First-principles data

When tetragonal TiWN [#109] is calculated with GGA-PBEsol, the density of states N(E) averaged over approximately EF ± 0.4 eV is 0.585 states/eV per atom.
We ran AM05 on the Fe_Ni defect (4-fold site) in hexagonal Ni₂Mo₃O₈ [#186] (1 of 4 replaced) (remark: doubtful: a label or description may not fit the structure that was computed) and found that its density of states N(E) averaged over approximately EF ± 0.4 eV is 0.387 states/eV per atom, its spin polarization near the Fermi level is -58.07 %, its net magnetic moment of the simulation cell (spin only) is 9.998 μ_B and its maximum atom-resolved spin moment is 3.673 μ_B.